Simulation summary

Task: estimate the r²SCAN result for MnPd₂Pt₂Zn₃ (Pmmm).
Answer: average distance d_avg from Pt to the 12 nearest atoms 2.737 Å